First-principles data

- fluorine-terminated silicon (111) surface with one F on each topmost atom, recoil ejection of F from the surface, outermost F atom with 1 F-Si bond to the surface, recoil along the outward surface normal, 1.15 nm² cell, 0 K: r²SCAN (remark: on a coarse k-mesh that may miss the band edges) computed electronic band gap of the surface slab before the recoil impulse 1.34 eV